## C2H4N4S [P21/c]
r2SCAN+rVV10 results
C11: 19.0 GPa
C12: 16.3 GPa
C13: 7.7 GPa
C22: 31.1 GPa
C23: 7.5 GPa
C33: 70.3 GPa

## Ag3Zr2F14 [P-1]
r2SCAN results
C11: 40.3 GPa
C12: 29.3 GPa
C13: 28.0 GPa
C22: 65.6 GPa
C23: 31.9 GPa
C33: 79.3 GPa